First-principles data

At the GGA-PBEsol level, substitutional C on the N site (C_N) (site 1 of 3) in monoclinic InGa3Al2N6 (C2) (1 in 18) shows a net spin moment of the cell of 1 μB and a largest spin moment on one atom of 0.318 μB.
According to HSE, substitutional S on the Br site (S_Br) (6-fold site) in tetragonal CsLi2BaBr5 (P4/mmm) (1 in 20) has a net spin moment of the cell of 1 μB and a largest spin moment on one atom of 0.649 μB.
At the HSE level, a neutral Ti-site vacancy (V_Ti) (7-fold site) in rhombohedral Ti4Ir2Co (R-3m) (28-atom cell) (remark: doubtful) shows a net spin moment of the cell of 3.377 μB.
According to r²SCAN, substitutional P on the Ge site (P_Ge) in tetragonal CaMgGe (P4/nmm) (1 in 8) (remark: doubtful) has a net spin moment of the cell of 0.905 μB.
At the r2SCAN+rVV10 level, a neutral S-site vacancy (V_S) (site 6 of 8) in trigonal ZrNb2MoS8 (P3m1) (36-atom cell) (remark: doubtful) shows a net spin moment of the cell of 6.708 μB and a largest spin moment on one atom of 0.504 μB.
At the r2SCAN+rVV10 level, substitutional Y on the Ba site (Y_Ba) in tetragonal BaCrS2 (P4/nmm) (1 in 8) (remark: doubtful) shows a net spin moment of the cell of 0.235 μB and a largest spin moment on one atom of 3.394 μB.
At the GGA-PBEsol level, a neutral Mn-site vacancy (V_Mn) (site 1 of 2) in rhombohedral MgMn2SnO6 (R3) (40-atom cell) shows a net spin moment of the cell of 25 μB and a largest spin moment on one atom of 3.596 μB.
According to r2SCAN+D3(BJ), substitutional Sb on the S site (Sb_S) (next to 1 Pt and 2 Zr) in monoclinic ZrPt2S2Se4 (Cm) (12.5% Sb) has a net spin moment of the cell of 1 μB and a largest spin moment on one atom of 0.259 μB.
At the r²SCAN level, substitutional Au on the Fe site (Au_Fe) in rhombohedral Sc2FeCo3 (R-3m) (1 in 4) (remark: doubtful) shows a net spin moment of the cell of 19.12 μB.
According to r2SCAN+rVV10, a neutral Fr vacancy in FrPbCO3F (P-6m2) (28-atom cell) (remark: doubtful) has a net spin moment of the cell of 0.034 μB and a largest spin moment on one atom of 0.004 μB.
According to r²SCAN, a neutral Ba-site vacancy (V_Ba) in rhombohedral BaMg2As2O8 (R-3) (52-atom cell) has a net spin moment of the cell of 2 μB and a largest spin moment on one atom of 0.199 μB.
At the GGA-PBEsol level, substitutional vanadium on the Ge site (6-fold site) in orthorhombic CaGe2O5 (Pbam) (1 in 8) shows a net spin moment of the cell of 1 μB and a largest spin moment on one atom of 0.794 μB.
According to HSEsol, a neutral Ni antisite on the Pd site (Ni_Pd) in cubic MnPdNi4 (F-43m) (24-atom cell) has a net spin moment of the cell of 29.51 μB and a largest spin moment on one atom of 4.204 μB.
At the r2SCAN+rVV10 level, substitutional Re on the Sb site (Re_Sb) in rhombohedral Sb2Te3 (1 in 14) shows a net spin moment of the cell of 1.926 μB and a largest spin moment on one atom of 1.220 μB.
According to MGGAC, a neutral Si-site vacancy (V_Si) (site 1 of 3) in monoclinic Ge3Si3N8 (Cc) (28-atom cell) has a net spin moment of the cell of 3.998 μB and a largest spin moment on one atom of 0.719 μB.
At the PBEsol+D3 level, substitutional Bi on the Te site (Bi_Te) in chalcopyrite AgAlTe2 (1 in 16) shows a net spin moment of the cell of 0.972 μB and a largest spin moment on one atom of 0.416 μB.